Computed values

MGGAC gives a (110)-oriented LaScAl2 surface (P4/mmm) (10.0 Å film) a calculated VBM–CBM gap of 0.00 eV.